Li7TaO6 (R3), Mn incorporated on the Li sublattice (site 1 of 3), 1 of 14 replaced by GGA-PBEsol => total spin magnetic moment of the cell 4 μ_B, maximum site-projected spin moment 4.107 μ_B
cubic Laves phase PuAl2, neutral Al-site vacancy, calculated in a cell of 24 atoms by AM05 (remark: doubtful) => total spin magnetic moment of the cell 0.010 μ_B, maximum site-projected spin moment 4.767 μ_B
chalcopyrite CuGaSe2, Hf incorporated on the Cu sublattice, 1 of 8 replaced by r2SCAN+rVV10 (remark: doubtful: the moment doesn't fit the electron count, so bands are partly filled on this k-mesh) => total spin magnetic moment of the cell 1.824 μ_B, maximum site-projected spin moment 0.593 μ_B
Ca2BiTaO6 (R-3), Zr incorporated on the Bi sublattice, 1 of 4 replaced by GGA-PBEsol (remark: doubtful) => total spin magnetic moment of the cell 0.327 μ_B, maximum site-projected spin moment 0.036 μ_B